Computed values

| crystal | system | functional | remark | vacuum level (VL) shift due to the adsorbate, referenced to the adsorbate-free surface [eV] |
|---|---|---|---|---|
| bare monoclinic HfO2(-111) | intact adsorbed SF6, coverage 0.76 per nm² | r²SCAN on r²SCAN+rVV10 geometries | - | -0.34 |
| H-terminated Si(100)-(2×1) (one H per dimer atom) | adsorbed product of the step Si-H* + Si(nPr)(OMe)3 → Si-Si(nPr)(OMe)2* + MeOH, at a coverage of 0.85/nm² | r²SCAN on r²SCAN+rVV10 geometries | the product may have lower forms | -0.36 |
| amorphous SiO2 with 4.1 F per nm² | reacted Hf(OMe)4 (split into C3H9HfO3 (on O) and CH3O (on Si)), coverage 0.69 per nm² | r²SCAN on r²SCAN+rVV10 geometries | one small patch, and a learned potential made the glass; the surface is metastable, as it has a lower form; other products may be lower | -0.52 |
| β-Si3N4(0001) slab terminated by 6.0 NH2 and 6.0 NH per square nanometer of surface | intact adsorbed InCl3, at a coverage of 0.67/nm² | r²SCAN on r²SCAN+rVV10 geometries | - | 1.42 |
| clean MgO(100) | intact adsorbed SiCl4, at a coverage of 0.71/nm² | r²SCAN on r²SCAN+rVV10 geometries | a bond of the surface opens | 0.88 |
| a-Al2O3 (7.2 OH/nm²) | intact adsorbed BuOH, at a coverage of 0.90/nm² | r²SCAN on r²SCAN+rVV10 geometries | one small patch, and a learned potential made the glass; the surface is metastable, as it has a lower form | -0.57 |
| AlN(10-10), with one F on each top Al and one H on each top N | intact adsorbed HfCl4, at a coverage of 1.08/nm² | r²SCAN on r²SCAN+rVV10 geometries | - | 0.85 |
| bare amorphous InGaZnO4 | intact adsorbed N2H4, coverage 0.86 per nm² | r²SCAN on r²SCAN+rVV10 geometries | one small patch, and a learned potential made the glass | -1.36 |
| 4H-SiC(0001):OH (all top Si atoms singly terminated) | intact adsorbed BF3, at a coverage of 1.02/nm² | r²SCAN on r²SCAN+rVV10 geometries | an idealized termination | 0.86 |
| clean anatase TiO2(101) | adsorbed product of the step Hf(NMe2)4 → Hf(NMe2)3* + NMe2*, at a coverage of 0.86/nm² | r²SCAN on r²SCAN+rVV10 geometries | the product may have lower forms | -1.23 |